Computed values

crystal, system, functional, remark, result
bare Pt(111), "reaction Mo(MeCp)(CO)2(NO) → Mo(MeCp)(CO)2* + NO* (Mo(MeCp)(CO)2(NO) = dicarbonyl(methylcyclopentadienyl)(nitrosyl)molybdenum), 1.07 nm² cell, gas at 10 Pa", transition-state theory on rev-vdW-DF2//r2SCAN+rVV10, "this method missed its lab check on sticking probabilities; its electronic state is in doubt; the product can fall back, so it assumes a further step that takes 1 s", "log10 of the site-normalized net reaction rate in s⁻¹ at 150 °C, with competing channels neglected 3.8; log10 of the site-normalized net reaction rate in s⁻¹ at 250 °C, with competing channels neglected 3.1; log10 of the site-normalized net reaction rate in s⁻¹ at 350 °C, with competing channels neglected 2.5; log10 of the site-normalized net reaction rate in s⁻¹ at 450 °C, with competing channels neglected 2.1"
"W (110), bare", "reaction Hf(OtBu)4 → Hf(OtBu)3* + OtBu* (Hf(OtBu)4 = tetrakis(tert-butoxo)hafnium) at a full inhibitor layer of butylphosphonic acid (bound by BuPO3H2 → PC4H10O3* + ½ H2; 5.4 per nm²), less one molecule per cell,, surface cell area 1.48 nm², p = 10 Pa", transition-state theory on optB88-vdW//r2SCAN+rVV10, "not checked against measurements; a surface atom is drawn up, over an unknown barrier; from a constrained structure, not a true saddle; the final products' energy is unknown; the inhibitors move aside, over an unknown barrier; the reference layer relaxed to a lower form; with estimated vibrations", "log10 of the site-normalized net reaction rate in s⁻¹ at 150 °C, with competing channels neglected -117.9; log10 of the site-normalized net reaction rate in s⁻¹ at 250 °C, with competing channels neglected -96.8; log10 of the site-normalized net reaction rate in s⁻¹ at 350 °C, with competing channels neglected -82.4"